Calculated properties

formula  symmetry  system  method  remark  result
Hf  #194  slip by 1/3[1-100] on the (0001) plane, stretched by 3% perpendicular to the plane, with the work term for that constant stress included  RPBE on r2SCAN geometries  not checked against measurements  unstable stacking fault energy γ_usf with relaxation only normal to the slip plane 358 mJ/m²; γ-surface energy at the full slip vector, atoms relaxed only perpendicular to the slip plane 235 mJ/m²
ZnO  #186  slip by 1/3[1-100] on the (0001) plane, glide set, 3% compressive strain normal to the slip plane, including the work done against the constant normal stress  HSE06 on r2SCAN geometries  not checked against measurements  unstable stacking fault energy γ_usf with relaxation only normal to the slip plane 1196 mJ/m²; γ-surface energy at the full slip vector, atoms relaxed only perpendicular to the slip plane 106 mJ/m²
CdS  #216  slip by 1/2[1-10] on the (111) plane, glide-set slip  PBEsol on r2SCAN geometries  not checked against measurements  unstable stacking-fault energy, also relaxed sideways 631 mJ/m²
ZnSe  #216  slip by 1/2[1-10] on the (111) plane, shuffle set, free-hole concentration of 10×10²⁰ cm⁻³  LDA on r2SCAN geometries  not checked against measurements  unstable stacking-fault energy, also relaxed sideways 744 mJ/m²
GaP  #216  slip by 1/6[11-2] on the (111) plane, twinning-type slip in the glide set, adjacent to an intrinsic stacking fault  PBEsol on r2SCAN geometries  not checked against measurements  γ_us (normal relaxation only, referenced to perfect crystal) 1432 mJ/m²; total fault energy after complete slip with respect to the perfect lattice (normal relaxation only) 32.5 mJ/m²
Ti  #194  slip by 1/3[-12-10] on the (10-10) plane, ε_∥ = +2% (biaxial, in-plane, tension positive)  PBEsol on r2SCAN geometries  not checked against measurements  unstable stacking fault energy γ_usf with relaxation only normal to the slip plane 373 mJ/m²
BP  F-43m  slip by 1/6[11-2] on (111), in the glide set, beside an intrinsic fault, as in twinning  HSE06 on r2SCAN geometries  not checked against measurements  γ_us (normal relaxation only, referenced to perfect crystal) 3095 mJ/m²; total fault energy after complete slip with respect to the perfect lattice (normal relaxation only) 45.4 mJ/m²
Sn  #141  slip by 1/2[1-11] on the (011) plane  LDA on r2SCAN geometries  not checked against measurements  unstable stacking fault energy γ_usf with relaxation only normal to the slip plane 369 mJ/m²
Ru  #194  slip by 1/3[1-100] on the (0001) plane  PBEsol on r2SCAN geometries  not checked against measurements  unstable stacking fault energy γ_usf with relaxation only normal to the slip plane 1048 mJ/m²; γ-surface energy at the full slip vector, atoms relaxed only perpendicular to the slip plane 664 mJ/m²
InP  #216  slip by 1/2[1-10] on the (111) plane, shuffle set, free-hole concentration of 10×10²⁰ cm⁻³  HSE06 on r2SCAN geometries  not checked against measurements  unstable stacking-fault energy, also relaxed sideways 923 mJ/m²
ZrN  Fm-3m  slip by 1/2[1-10] on (111)  LDA on r2SCAN geometries  not checked against measurements  unstable stacking fault energy γ_usf with relaxation only normal to the slip plane 2477 mJ/m²
GaSb  F-43m  slip by 1/2[1-10] on (111), in the shuffle set, under 3% compressive strain along the plane's normal, counting the work against that constant stress  LDA on r2SCAN geometries  not checked against measurements  unstable stacking-fault energy, also relaxed sideways 780 mJ/m²
CdSe  P63mc  slip by 1/3[2-1-10] on (0001), in the shuffle set  LDA on r2SCAN geometries  not checked against measurements  unstable stacking fault energy γ_usf with relaxation only normal to the slip plane 496 mJ/m²
CuAl2  #140  slip by 1/2[1-11] on the (011) plane, glide plane in the 1.19 Å interlayer gap  r2SCAN  not checked against measurements  unstable stacking fault energy γ_usf with relaxation only normal to the slip plane 944 mJ/m²; position of the unstable stacking fault as a fraction of the slip vector (normal relaxation only) 0.66; theoretical shear strength from the maximum slope of the γ-surface slip path, with relaxation only perpendicular to the slip plane 9.66 GPa
Cu3Pd  Pm-3m  slip by 1/2[1-10] on (111), between atomic planes 2.12 Å apart  RPBE on r2SCAN geometries  not checked against measurements  unstable stacking-fault energy, also relaxed sideways 222 mJ/m²
Nb  #229  slip by 1/2[1-11] on the (110) plane, ε_∥ = +2% (biaxial, in-plane, tension positive)  LDA on r2SCAN geometries  not checked against measurements  unstable stacking fault energy γ_usf with relaxation only normal to the slip plane 787 mJ/m²
CuZn  Pm-3m  slip by 1/2[1-11] on (110)  r2SCAN  not checked against measurements  unstable stacking fault energy γ_usf with relaxation only normal to the slip plane 447 mJ/m²; position of the unstable stacking fault as a fraction of the slip vector (normal relaxation only) 0.52; theoretical shear strength from the maximum slope of the γ-surface slip path, with relaxation only perpendicular to the slip plane 5.58 GPa; γ-surface energy at the full slip vector, atoms relaxed only perpendicular to the slip plane 105 mJ/m²
ZnTe  #216  slip by 1/2[110] on the (001) plane, glide plane in the 1.53 Å interlayer gap  PBEsol on r2SCAN geometries  not checked against measurements  unstable stacking-fault energy, also relaxed sideways 1300 mJ/m²
AlAs  #216  slip by 1/2[1-10] on the (111) plane, shuffle set, 2% biaxial tensile strain in the slip plane  LDA on r2SCAN geometries  not checked against measurements  unstable stacking fault energy γ_usf with relaxation only normal to the slip plane 1129 mJ/m²
ZnS  F-43m  slip by 1/2[1-10] on (111), in the shuffle set, under 3% compressive strain along the plane's normal, counting the work against that constant stress  r2SCAN  not checked against measurements  unstable stacking-fault energy, also relaxed sideways 802 mJ/m²; fractional slip displacement at the energy maximum, with lateral as well as normal relaxation 0.5
SiC  #216  slip by 1/6[11-2] on the (111) plane, glide set, n = 2×10²⁰ cm⁻³  HSE06 on r2SCAN geometries  not checked against measurements  unstable stacking fault energy γ_usf with relaxation only normal to the slip plane 3138 mJ/m²; γ-surface energy at the full slip vector, atoms relaxed only perpendicular to the slip plane 17.2 mJ/m²
BAs  #216  slip by 1/2[1-10] on the (111) plane, shuffle set, 2% biaxial tensile strain in the slip plane  LDA on r2SCAN geometries  not checked against measurements  unstable stacking fault energy γ_usf with relaxation only normal to the slip plane 3018 mJ/m²
C  #227  slip by 1/2[1-10] on the (111) plane, cut between bilayers, i.e. shuffle set  HSE06 on r2SCAN geometries  not checked against measurements  unstable stacking fault energy γ_usf with relaxation only normal to the slip plane 10067 mJ/m²
HfC  #225  slip by 1/2[1-10] on the (110) plane  LDA on r2SCAN geometries  not checked against measurements  unstable stacking fault energy γ_usf with relaxation only normal to the slip plane 2606 mJ/m²
AlSb  #216  slip by 1/6[11-2] on the (111) plane, glide set, n = 10×10²⁰ cm⁻³  r2SCAN  not checked against measurements  unstable stacking fault energy γ_usf with relaxation only normal to the slip plane 1091 mJ/m²; position of the unstable stacking fault as a fraction of the slip vector (normal relaxation only) 0.5; theoretical shear strength from the maximum slope of the γ-surface slip path, with relaxation only perpendicular to the slip plane 14.36 GPa; γ-surface energy at the full slip vector, atoms relaxed only perpendicular to the slip plane 21.2 mJ/m²
GeO2  #136  shear displacement by [10-1] across the (101) plane, glide plane in the 0.74 Å interlayer gap  r2SCAN  not checked against measurements  unstable stacking fault energy γ_usf with relaxation only normal to the slip plane 4182 mJ/m²; position of the unstable stacking fault as a fraction of the slip vector (normal relaxation only) 0.31; theoretical shear strength from the maximum slope of the γ-surface slip path, with relaxation only perpendicular to the slip plane 50.09 GPa
InSb  #216  slip by 1/2[1-10] on the (111) plane, cut between bilayers, i.e. shuffle set  HSE06 on r2SCAN geometries  not checked against measurements; the cell has little or no gap  unstable stacking-fault energy, also relaxed sideways 721 mJ/m²
MgO  Fm-3m  slip by 1/2[110] on (001), between atomic planes 2.10 Å apart  PBEsol on r2SCAN geometries  not checked against measurements  unstable stacking fault energy γ_usf with relaxation only normal to the slip plane 1922 mJ/m²
GaN  P63mc  slip by 1/3[-12-10] on (10-10), between atomic planes 1.82 Å apart, under 2% tensile biaxial strain in the plane  r2SCAN  not checked against measurements  unstable stacking fault energy γ_usf with relaxation only normal to the slip plane 2660 mJ/m²; position of the unstable stacking fault as a fraction of the slip vector (normal relaxation only) 0.5; theoretical shear strength from the maximum slope of the γ-surface slip path, with relaxation only perpendicular to the slip plane 27.17 GPa
WSi2  #139  slip by 1/2[1-11] on the (110) plane, glide plane in the 2.27 Å interlayer gap  RPBE on r2SCAN geometries  not checked against measurements  unstable stacking-fault energy, also relaxed sideways 1907 mJ/m²
CdTe  #216  slip by 1/6[11-2] on the (111) plane, glide set, hole-doped to 10×10²⁰ h⁺/cm³  r2SCAN  not checked against measurements  unstable stacking fault energy γ_usf with relaxation only normal to the slip plane 424 mJ/m²; position of the unstable stacking fault as a fraction of the slip vector (normal relaxation only) 0.5; theoretical shear strength from the maximum slope of the γ-surface slip path, with relaxation only perpendicular to the slip plane 5.64 GPa; γ-surface energy at the full slip vector, atoms relaxed only perpendicular to the slip plane 10.0 mJ/m²
NiSi2  #225  slip by 1/2[1-10] on the (111) plane, 1.58 Å between the planes across the cut, both in-plane directions elongated by 2%  LDA on r2SCAN geometries  not checked against measurements  unstable stacking-fault energy, also relaxed sideways 879 mJ/m²